## Ti₂NbSi₂C₅ [P3m1], neutral native niobium interstitial, 30-atom cell
PBEsol results
remark: doubtful: the cells may differ in a second way, such as a distortion that only some of them made, so their differences needn't come from the stated change
electronic density of states near the Fermi level (within about 0.4 eV): 0.221 states/eV per atom